Simulation summary

formula	symmetry	system	theory	minimum optical phonon frequency ω_min at the Γ point (imaginary modes negative) [cm⁻¹]
disilver trioxide	Fdd2, #43	[001] axis strained by +3%, remaining dimensions unchanged	HSE06	115.8
Cd2MgS2Se	Imm2, #44	external pressure of 1 GPa	PBEsol	46.84